CsLiMoO4 in R3 by r2SCAN+rVV10 → volume 19.7 Å^3/atom
WSe2 in C2/m by HSE06 → calculated energy band gap 0.00 eV [measured: WSe2 (phase not stated): band gap = 1.2 eV (layer-type structure)]
AlOBr in Iba2 by r2SCAN+rVV10 → calculated density 3.42 g/cm³, ΔE vs. competing phases 30 meV atom⁻¹, cohesive energy Ec 5.09 eV/atom
Be in P6_3/mmc by r²SCAN → volume 8.2 Å^3/atom
NaBiSe2 in C2/c by HSE06 → calculated energy band gap 1.14 eV
Ag5AsS4Cl2 in Amm2 by r2SCAN+rVV10 → volume 21.6 Å^3/atom
K2Zn(CN)4 in Fd-3m by HSE06 → calculated energy band gap 7.80 eV
Rb2NaGaSb2 in Ibam by r2SCAN+rVV10 with independent particles and G0W0's gap → IPA optical dielectric constant 7.33, spread of the absorption onset energy E_onset between polarisations 0.02 eV, theoretical maximum solar cell efficiency for a film 500 nm thick 20.0 %, absorption coefficient at 1064 nm 0.00 per μm